Computed values

r2SCAN gives the cubic NaLi2Sb (110) surface in #225 (film thickness 12.0 Å) a conduction band minimum below the vacuum level of 2.75 eV.
r2SCAN gives Ru on the Fe site (next to 8 Fe) in D03 Fe3Ga (sublattice concentration 1/24) a mean density of states in a window of roughly ±0.4 eV centred on EF of 0.749 states/eV per atom, a spin polarisation of the electronic states near the Fermi level of -55.70 %, a net spin magnetisation per cell of 60.81 Bohr magnetons and a maximum site-projected spin moment of 2.764 Bohr magnetons.
BEEF-vdW gives the (100) face of tetragonal PuTe2 (plutonium ditelluride) in #129 (film thickness 10.9 Å) (remark: doubtful: it includes the strain energy of another functional's geometry) a surface energy γ of 0.54 J m-2.
HSE06 predicts that the tetragonal SrH4N2 (110) surface in #141 (film thickness 9.6 Å) has a surface energy γ of 0.30 J m-2.
PBEsol predicts that the (0001) surface of Co3Si2 in P-3m1 (9.3 Å film) has a mean nearest-neighbour distance of 2.252 Å, a slab thickness between the outermost nuclei of 7.512 Å and a min. internuclear distance of 2.221 Å.
PBEsol predicts that orthorhombic Cu3In in #71 has an a-axis length of 4.244 Å, a cell length b of 4.250 Å, a cell parameter along the c axis of 6.044 Å, a theoretical density of 9.305 g/cm3, a mean nearest-neighbour distance of 2.604 Å and an avg. distance from In to its 8 NNs of 2.606 Å.
r2SCAN+SOC predicts that tetragonal Mo5B2P in #140 has a mean density of states in a window of roughly ±0.4 eV centred on EF of 0.613 states/eV per atom.
HSE06 predicts that the monoclinic La3Pt2Cu4 (001) surface in #12 (film thickness 8.0 Å) has a vacuum work function of 3.07 eV.